Q: What does r2SCAN give for CaGe3Se4 in Pm?
A: The VB1–VB2 splitting is 0.42 eV.

Q: What does r2SCAN give for SrGe2B2O8 in Pnma?
A: The VB1–VB2 splitting is 0.00 eV.

Q: What does r2SCAN+rVV10 give for PbCl2-type barium bromide chloride?
A: The VB1–VB2 splitting is 0.00 eV.

Task: estimate the r2SCAN result for Cs2BaPbF6 in Fm-3m.
Answer: VB1–VB2 splitting 2.08 eV

Q: What does r2SCAN+rVV10 give for C11H8Br2 in P21?
A: The VB1–VB2 splitting is 0.00 eV.

Task: estimate the r2SCAN+U+rVV10 result for K2NiCl6 in Fm-3m.
Answer: VB1–VB2 splitting 0.00 eV

Task: estimate the r2SCAN+rVV10 result for CsLaSnBr6 in P312.
Answer: VB1–VB2 splitting 1.19 eV

Task: estimate the r2SCAN+rVV10 result for C14H17N3 in P-1.
Answer: VB1–VB2 splitting 0.04 eV

Task: estimate the r2SCAN+rVV10 result for Ba3SiSe5 in Pnma.
Answer: VB1–VB2 splitting 0.00 eV

Q: What does r2SCAN give for CsAcGeO4 in P21/m?
A: The VB1–VB2 splitting is 0.06 eV.

Task: estimate the r2SCAN+rVV10 result for K3Na3SnBr8 in R-3m.
Answer: VB1–VB2 splitting 1.40 eV

Q: What does r2SCAN give for Ba3SrMg2Si4O14 in Cm?
A: The VB1–VB2 splitting is 0.00 eV.